PBE+D3(BJ) predicts that a sheet of HfZrSe2Te2 (space group P2/m) (2 layers) has an energy of cleavage of 0.50 J/m2.
PBE+D3(BJ) predicts that a freestanding sheet of BiSc3SeTe5 (space group Cm, monoclinic) (layer count 1) has an energy of cleavage of 0.50 J/m2.
DFT-LDA gives a freestanding sheet of β-indium monoselenide (layer count 1) an energy of cleavage of 0.16 J/m2.
PBE+D3(BJ) gives a freestanding sheet of TiSnS2Se2 (space group P2/m, monoclinic) (2-layer slab) an energy of cleavage of 0.43 J/m2.
PET-MAD-S 1.6+D3(BJ) (machine-learned potential) gives a freestanding sheet of H4MgCdO4 (space group C2/m, monoclinic) (layer count 1) an energy of cleavage of 0.58 J/m2.
MACE-MPA-0+D3(BJ) (machine-learned potential) gives a sheet of ScAgBr4 (space group P2/m) (1 layer) an energy of cleavage of 0.23 J/m2.
PBE+D3(BJ) predicts that a freestanding sheet of CdI2-type magnesium bromide (2-layer slab) has an energy of cleavage of 0.22 J/m2.
SevenNet-0+D3(BJ) (machine-learned potential) predicts that a freestanding sheet of SnZnSe2 (space group R3m, rhombohedral) (2-layer slab) has an energy of cleavage of 0.35 J/m2.
rev-vdW-DF2 gives a freestanding sheet of titanium trisulfide (space group P2_1/m, monoclinic) (layer count 1) an energy of cleavage of 0.39 J/m2.
DFT-LDA gives a freestanding sheet of Bi2Sb2SeTe5 (space group Pm, monoclinic) (2-layer slab) an energy of cleavage of 0.30 J/m2.
SevenNet-l3i5+D3(BJ) (machine-learned potential) predicts that a freestanding sheet of ZnI2O6 (space group P3, trigonal) (layer count 1) has an energy of cleavage of 0.76 J/m2.
PET-OMat-S+D3(BJ) (machine-learned potential) gives a freestanding sheet of InGaSe2 (space group P-3m1, trigonal) (3-layer slab) an energy of cleavage of 0.31 J/m2.
PET-OMAD-S+D3(BJ) (machine-learned potential) predicts that a sheet of InGaSeTe (space group Cm) (2 layers) has an energy of cleavage of 0.77 J/m2.
revPBE+D3(BJ) predicts that a freestanding sheet of 4H-tin disulfide (layer count 1) has an energy of cleavage of 0.57 J/m2.
PBE+D3 predicts that a sheet of Cu2STe (space group P4mm) (1 layer) has an energy of cleavage of 0.75 J/m2.
MACE-MPA-0+D3(BJ) (machine-learned potential) predicts that a freestanding sheet of LiSbSe2 (space group P4/nmm, tetragonal) (layer count 1) has an energy of cleavage of 0.65 J/m2.
PBE+D3(BJ) gives a sheet of Ni2STe (space group R3m) (1 layer) an energy of cleavage of 0.83 J/m2.
r²SCAN+rVV10 predicts that a sheet of PbBr2 (space group Cmce) (3 layers) has an energy of cleavage of 0.16 J/m2.
PBE+D3(BJ) gives a freestanding sheet of TiSnSe4 (space group P2/m, monoclinic) (2-layer slab) an energy of cleavage of 0.43 J/m2.
PET-OMat-S+D3(BJ) (machine-learned potential) gives a freestanding sheet of 1T-hafnium diselenide (layer count 1) an energy of cleavage of 0.42 J/m2.
CHGNet 0.3.0+D3(BJ) (machine-learned potential) predicts that a sheet of BiSbTe3 (space group C2/m) (1 layer) has an energy of cleavage of 0.37 J/m2.
SevenNet-0+D3(BJ) (machine-learned potential) gives a sheet of In3GaSe4 (space group Pm) (2 layers) an energy of cleavage of 0.30 J/m2.
PBEsol+D3(BJ) predicts that a sheet of SnGeS2Se2 (space group C2/m) (2 layers) has an energy of cleavage of 0.55 J/m2.
PET-OMAD-S+D3(BJ) (machine-learned potential) predicts that a freestanding sheet of 2H-cadmium iodide (3-layer slab) has an energy of cleavage of 0.38 J/m2.
rev-vdW-DF2 predicts that a freestanding sheet of SnGeSe2 (space group Pmc2_1, orthorhombic) (2-layer slab) has an energy of cleavage of 0.52 J/m2.
PBE+D3(BJ) gives a freestanding sheet of tungsten dioxide (space group R3m, rhombohedral) (4-layer slab) an energy of cleavage of 0.51 J/m2.
rev-vdW-DF2 predicts that a freestanding sheet of WMoTe4 (space group C2/m, monoclinic) (layer count 1) has an energy of cleavage of 0.35 J/m2.
PBE+D3(BJ) predicts that a freestanding sheet of TiVS4 (space group P2/m, monoclinic) (layer count 1) has an energy of cleavage of 0.58 J/m2.
r²SCAN+D3(BJ)-ATM predicts that a freestanding sheet of Bi2Sb2Se3Te3 (space group Cm, monoclinic) (layer count 1) has an energy of cleavage of 0.25 J/m2.
MACE-MPA-0+D3(BJ) (machine-learned potential) gives a freestanding sheet of Hf2ZrSe6 (space group P-31m, trigonal) (2-layer slab) an energy of cleavage of 0.46 J/m2.
r²SCAN+rVV10 gives a sheet of GeBiSbTe4 (space group R3m) (1 layer) an energy of cleavage of 0.32 J/m2.
PBE+D3(BJ) gives a freestanding sheet of Hf2ZrTaSe8 (space group C2/m, monoclinic) (2-layer slab) an energy of cleavage of 0.50 J/m2.